Calculated properties

orthorhombic Ir2InB2 (space group Cmmm, No. 65); DFT-r2SCAN; mass per unit volume 14.03 g/cm^3; E_hull (compound itself excluded from the hull) 363 meV per atom; energy of cohesion 5.69 eV atom⁻¹; DOS(EF) 0.27 per eV per atom